According to r2SCAN meta-GGA, intermetallic LaCo2Cu [R-3m] has a 3d-projected electron count per Cu site in the occupied bands of 9.7 and an occupied Cu 3d band centre relative to EF of -3.23 eV. At the r2SCAN meta-GGA level, ZrMnNi4 [F-43m] shows a 4d-projected electron count per Zr site in the occupied bands of 3.3, an occupied Zr 4d band centre relative to EF of -2.87 eV, a 3d-projected electron count per Mn site in the occupied bands of 5.5, an occupied Mn 3d band centre relative to EF of -3.26 eV, a 3d-projected electron count per Ni site in the occupied bands of 8.8 and an occupied Ni 3d band centre relative to EF of -2.23 eV. At the r2SCAN meta-GGA level, Y4Co3Ge8 (yttrium cobalt germanide) [Pmm2] shows a 4p-projected electron count per Ge site in the occupied bands of 2.9 and an occupied Ge 4p band centre relative to EF of -3.30 eV. At the r2SCAN meta-GGA level, Y4Hf3O12 [P-1] shows a 4d-projected electron count per Y site in the occupied bands of 1.2, an occupied Y 4d band centre relative to the VBM of -2.37 eV, a 5d-projected electron count per Hf site in the occupied bands of 1.7, an occupied Hf 5d band centre relative to the VBM of -2.84 eV, a 2p-projected electron count per O site in the occupied bands of 4.9 and an occupied O 2p band centre relative to the VBM of -1.79 eV. According to r2SCAN+rVV10, Ba2GaZrTe5 [Cmc21] has a 5p-projected electron count per Ba site in the occupied bands of 6.0, an occupied Ba 5p band centre relative to EF of -14.22 eV, a 4s-projected electron count per Ga site in the occupied bands of 1.3, an occupied Ga 4s band centre relative to EF of -7.46 eV, a 4p-projected electron count per Ga site in the occupied bands of 1.9 and a 4d-projected electron count per Zr site in the occupied bands of 2.8. According to r2SCAN+rVV10, C12H17ClO3 [P-1] has a 3p-projected electron count per Cl site in the occupied bands of 5.2 and an occupied Cl 3p band centre relative to the VBM of -2.26 eV. At the r2SCAN meta-GGA level, Y3MgCuAu2In2 [Amm2] shows a 4d-projected electron count per Y site in the occupied bands of 2.2, an occupied Y 4d band centre relative to EF of -2.25 eV, a 3d-projected electron count per Cu site in the occupied bands of 9.7, an occupied Cu 3d band centre relative to EF of -3.29 eV, a 5d-projected electron count per Au site in the occupied bands of 9.5 and an occupied Au 5d band centre relative to EF of -5.15 eV. At the r2SCAN meta-GGA level, intermetallic Mg6Cu2Zn [Immm] shows a 3d-projected electron count per Cu site in the occupied bands of 9.9, an occupied Cu 3d band centre relative to EF of -3.43 eV, a 3d-projected electron count per Zn site in the occupied bands of 10 and an occupied Zn 3d band centre relative to EF of -7.54 eV. According to r2SCAN meta-GGA, Y2Zn3Si (yttrium zinc silicide) [Pmc21] has a 4d-projected electron count per Y site in the occupied bands of 2.5, an occupied Y 4d band centre relative to EF of -2.19 eV, a 3d-projected electron count per Zn site in the occupied bands of 9.9, an occupied Zn 3d band centre relative to EF of -7.45 eV, a 3p-projected electron count per Si site in the occupied bands of 3.6 and an occupied Si 3p band centre relative to EF of -2.77 eV. According to r2SCAN meta-GGA, Ti6Sn2N (titanium tin nitride) [Fm-3m] has a 3d-projected electron count per Ti site in the occupied bands of 2.9, an occupied Ti 3d band centre relative to EF of -1.64 eV, a 5s-projected electron count per Sn site in the occupied bands of 1.3, an occupied Sn 5s band centre relative to EF of -8.66 eV, a 5p-projected electron count per Sn site in the occupied bands of 3.3 and an occupied Sn 5p band centre relative to EF of -3.34 eV. According to r2SCAN meta-GGA, NaLiGe2F6 [C2/c] has a 4s-projected electron count per Ge site in the occupied bands of 1.6, an occupied Ge 4s band centre relative to the VBM of -3.89 eV, a 4p-projected electron count per Ge site in the occupied bands of 1.0, an occupied Ge 4p band centre relative to the VBM of -3.40 eV, a 2p-projected electron count per F site in the occupied bands of 5.6 and an occupied F 2p band centre relative to the VBM of -4.13 eV. According to r2SCAN meta-GGA, HfCoPtZn [F-43m] has a 3d-projected electron count per Zn site in the occupied bands of 10 and an occupied Zn 3d band centre relative to EF of -7.26 eV. At the r2SCAN meta-GGA level, Sr7Y6F31 [R3] shows a 4d-projected electron count per Y site in the occupied bands of 1.0, an occupied Y 4d band centre relative to the VBM of -8.55 eV, a 2p-projected electron count per F site in the occupied bands of 5.7 and an occupied F 2p band centre relative to the VBM of -7.91 eV. At the r2SCAN+rVV10 level, Ba2SmUS6 (barium samarium uranium sulfide) [P21/c] shows a 3p-projected electron count per S site in the occupied bands of 4.8 and an occupied S 3p band centre relative to the VBM of -1.85 eV. At the r2SCAN meta-GGA level, intermetallic La2RhIrSn4 [Amm2] shows a 5d-projected electron count per Ir site in the occupied bands of 8.2, an occupied Ir 5d band centre relative to EF of -2.57 eV, a 5s-projected electron count per Sn site in the occupied bands of 1.3, an occupied Sn 5s band centre relative to EF of -7.82 eV, a 5p-projected electron count per Sn site in the occupied bands of 2.7 and an occupied Sn 5p band centre relative to EF of -2.93 eV. According to r2SCAN meta-GGA, K3Bi2(AsO4)3 [C2/c] has a 3p-projected electron count per K site in the occupied bands of 6.0, an occupied K 3p band centre relative to the VBM of -11.40 eV, a 6s-projected electron count per Bi site in the occupied bands of 1.8, an occupied Bi 6s band centre relative to the VBM of -7.87 eV, a 6p-projected electron count per Bi site in the occupied bands of 1.2 and an occupied Bi 6p band centre relative to the VBM of -3.83 eV.